Simulation summary

crystal & symmetry & case & functional & remark & result \\
\hline
cubic intermetallic NiAl & Pm$\bar{3}$m & under [210] uniaxial tensile stress & r²SCAN & - & true tensile stress (at 15% tensile strain) 12.9 GPa; true tensile stress (at 17.5% tensile strain) 14.4 GPa; true tensile stress (at 20% tensile strain) 15.5 GPa; true tensile stress (at 22.5% tensile strain) 17.7 GPa; true tensile stress (at 25% tensile strain) 19.5 GPa; true tensile stress (at 27.5% tensile strain) 21.6 GPa \\
orthorhombic hafnium oxide HfO$_2$ & Pca2$_1$ & polar o-phase (b < c < a setting), uniaxial tensile stress along [010], lateral stresses relaxed & GGA-PBEsol & - & true tensile stress (at 15% tensile strain) 40.9 GPa; true tensile stress (at 17.5% tensile strain) 40.1 GPa; true tensile stress (at 20% tensile strain) 28.7 GPa \\
W & Im$\bar{3}$m & ordered Rh-for-W substitution (1 per 16 W sites), charge-neutral W$_{15}$Rh cell with Pm-3m symmetry, uniaxial tensile loading along [100], all other stress components relaxed to zero & GGA-PBEsol & - & true tensile stress (at 1% tensile strain) 3.58 GPa; true tensile stress (at 2.5% tensile strain) 8.45 GPa; true tensile stress (at 5% tensile strain) 15.2 GPa; true tensile stress (at 7.5% tensile strain) 20.2 GPa; true tensile stress (at 10% tensile strain) 22.9 GPa; true tensile stress (at 12.5% tensile strain) 23.3 GPa \\
cubic aluminum arsenide AlAs & F$\bar{4}$3m & uniaxial tension along [111] superimposed on a constant hydrostatic pressure of 4 GPa, other stress components relaxed, stress and strain relative to the hydrostatic state & RPBE & - & true tensile stress (at 15% tensile strain) 15.7 GPa; true tensile stress (at 17.5% tensile strain) 16.6 GPa; true tensile stress (at 20% tensile strain) 16.8 GPa; true tensile stress (at 22.5% tensile strain) 16.2 GPa \\
cubic zirconium nitride ZrN & Fm$\bar{3}$m & strained along the (110) plane normal, no lateral cell relaxation & r²SCAN & past the first instability in r2SCAN & true tensile stress (at 36% tensile strain) 46.8 GPa \\
CoSi2 & Fm-3m & fluorite-type structure, in tension along [211], other stresses relaxed & GGA-PBEsol & past the first instability in r2SCAN & true tensile stress (at 25% tensile strain) 30.3 GPa; true tensile stress (at 26.2% tensile strain) 30.1 GPa; true tensile stress (at 27.5% tensile strain) 27.4 GPa \\
cubic V & Im$\bar{3}$m & under [100] uniaxial tensile stress & RPBE & past the first instability in r2SCAN & true tensile stress (at 7.5% tensile strain) 10.1 GPa; true tensile stress (at 10% tensile strain) 12.4 GPa; true tensile stress (at 12.5% tensile strain) 14.5 GPa; true tensile stress (at 15% tensile strain) 15.8 GPa; true tensile stress (at 17.5% tensile strain) 16.2 GPa; true tensile stress (at 18.8% tensile strain) 16.1 GPa \\
Ru & P63/mmc & ordered alloy with Ca on 1 of 16 Ru sites, neutral Ru15Ca cell of symmetry P-6m2, in tension along [0001], other stresses relaxed & r²SCAN & run without spin, though a magnetic state lies lower at the highest stress & true tensile stress (at 1% tensile strain) 4.10 GPa; true tensile stress (at 2.5% tensile strain) 9.72 GPa; true tensile stress (at 5% tensile strain) 17.3 GPa; true tensile stress (at 7.5% tensile strain) 22.5 GPa; true tensile stress (at 10% tensile strain) 25.6 GPa; true tensile stress (at 12.5% tensile strain) 27.4 GPa \\
Mo & Im$\bar{3}$m & ordered Hf-for-Mo substitution (1 per 16 Mo sites), charge-neutral Mo$_{15}$Hf cell with Pm-3m symmetry, uniaxial tensile loading along [100], all other stress components relaxed to zero & RPBE & - & true tensile stress (at 1% tensile strain) 3.31 GPa; true tensile stress (at 2.5% tensile strain) 7.90 GPa; true tensile stress (at 5% tensile strain) 14.7 GPa; true tensile stress (at 7.5% tensile strain) 20.2 GPa; true tensile stress (at 10% tensile strain) 24.1 GPa; true tensile stress (at 11.2% tensile strain) 25.0 GPa \\
titanium nitride TiN & Fm$\bar{3}$m & ordered Sc-for-Ti substitution (1 per 8 Ti sites), neutral Ti7ScN8 cell of symmetry Fm-3m, in tension along [100], other stresses relaxed & GGA-PBEsol & - & true tensile stress (at 1% tensile strain) 5.49 GPa; true tensile stress (at 2.5% tensile strain) 12.5 GPa; true tensile stress (at 5% tensile strain) 21.5 GPa; true tensile stress (at 7.5% tensile strain) 28.0 GPa; true tensile stress (at 10% tensile strain) 32.3 GPa; true tensile stress (at 12.5% tensile strain) 34.3 GPa \\
cubic indium arsenide InAs & F$\bar{4}$3m & stretched along [100] with all other stress components relaxed to a constant 2 GPa hydrostatic tension, stress and strain in excess of their hydrostatic values & r²SCAN & - & true tensile stress (at 15% tensile strain) 8.51 GPa; true tensile stress (at 17.5% tensile strain) 9.84 GPa; true tensile stress (at 20% tensile strain) 11.0 GPa; true tensile stress (at 22.5% tensile strain) 12.0 GPa; true tensile stress (at 25% tensile strain) 12.8 GPa; true tensile stress (at 27.5% tensile strain) 13.4 GPa \\
tetragonal titanium oxide TiO$_2$ & I4$_1$/amd & anatase, tension in the [110] direction, remaining stresses allowed to relax & RPBE & - & true tensile stress (at 1% tensile strain) 1.59 GPa; true tensile stress (at 2.5% tensile strain) 3.99 GPa; true tensile stress (at 5% tensile strain) 8.03 GPa \\
cubic niobium nitride NbN & Fm$\bar{3}$m & uniaxial tension along [111] superimposed on a constant hydrostatic pressure of 4 GPa, other stress components relaxed, stress and strain relative to the hydrostatic state & GGA-PBEsol & in r2SCAN the structure is unstable, or nearly so, even before it's strained & true tensile stress (at 42.5% tensile strain) 101.6 GPa; true tensile stress (at 45% tensile strain) 104.4 GPa; true tensile stress (at 47.5% tensile strain) 106.1 GPa; true tensile stress (at 50% tensile strain) 107.1 GPa; true tensile stress (at 52.5% tensile strain) 107.4 GPa; true tensile stress (at 55% tensile strain) 107.0 GPa \\
cubic intermetallic CoFe & Pm$\bar{3}$m & under [111] uniaxial tensile stress & r²SCAN & - & true tensile stress (at 15% tensile strain) 28.2 GPa; true tensile stress (at 17.5% tensile strain) 29.7 GPa \\
tetragonal intermetallic NbAl$_3$ & I4/mmm & D022 structure, uniaxial tension along [001] at a constant hydrostatic pressure of 8 GPa, all other stress components relaxed, stress and strain measured from the hydrostatic state & RPBE & past the first instability in r2SCAN & true tensile stress (at 20% tensile strain) 35.0 GPa; true tensile stress (at 22.5% tensile strain) 36.2 GPa; true tensile stress (at 25% tensile strain) 36.8 GPa; true tensile stress (at 27.5% tensile strain) 36.9 GPa; true tensile stress (at 30% tensile strain) 36.6 GPa; true tensile stress (at 32.5% tensile strain) 36.1 GPa \\
cubic niobium carbide NbC & Fm$\bar{3}$m & under [111] uniaxial tensile stress & r²SCAN & past the first instability in r2SCAN & true tensile stress (at 27.5% tensile strain) 79.5 GPa; true tensile stress (at 30% tensile strain) 80.6 GPa; true tensile stress (at 32.5% tensile strain) 80.8 GPa; true tensile stress (at 35% tensile strain) 80.4 GPa; true tensile stress (at 37.5% tensile strain) 79.2 GPa; true tensile stress (at 40% tensile strain) 75.7 GPa \\
cubic intermetallic CoAl & Pm$\bar{3}$m & strained along the (110) plane normal, no lateral cell relaxation & GGA-PBEsol & past the first instability in r2SCAN & true tensile stress (at 33% tensile strain) 35.6 GPa \\
Cu & Fm$\bar{3}$m & ordered Os-for-Cu substitution (1 per 16 Cu sites), neutral Cu$_{15}$Os cell with Im-3m symmetry, [110] tension, lateral contraction and shears free to relax & GGA-PBEsol & - & true tensile stress (at 8.1% tensile strain) 5.28 GPa; true tensile stress (at 8.8% tensile strain) 5.02 GPa; true tensile stress (at 10% tensile strain) 4.07 GPa \\
Mo3Si & Pm-3n & Cr3Si-type structure, in tension along [110], other stresses relaxed & RPBE & - & true tensile stress (at 15% tensile strain) 26.0 GPa; true tensile stress (at 17.5% tensile strain) 27.1 GPa \\
cubic barium fluoride BaF$_2$ & Fm$\bar{3}$m & CaF2-type, under uniaxial tensile stress along [110] & r²SCAN & - & true tensile stress (at 15% tensile strain) 7.86 GPa \\
tetragonal magnesium fluoride MgF$_2$ & P4$_2$/mnm & rutile-type, [001] uniaxial tension, all other stress components relaxed & GGA-PBEsol & past the first instability in r2SCAN & true tensile stress (at 35% tensile strain) 22.3 GPa; true tensile stress (at 37.5% tensile strain) 22.0 GPa; true tensile stress (at 40% tensile strain) 21.6 GPa \\
cubic SiC & F$\bar{4}$3m & uniaxial tension along [100] superimposed on a constant hydrostatic pressure of 8 GPa, other stress components relaxed, stress and strain relative to the hydrostatic state & GGA-PBEsol & - & true tensile stress (at 15% tensile strain) 56.8 GPa; true tensile stress (at 17.5% tensile strain) 66.1 GPa; true tensile stress (at 20% tensile strain) 74.8 GPa; true tensile stress (at 22.5% tensile strain) 82.9 GPa; true tensile stress (at 25% tensile strain) 90.2 GPa; true tensile stress (at 27.5% tensile strain) 96.6 GPa \\
CuZn & Pm-3m & in tension along [111], other stresses relaxed & r²SCAN & past the first instability in r2SCAN & true tensile stress (at 20% tensile strain) 15.9 GPa \\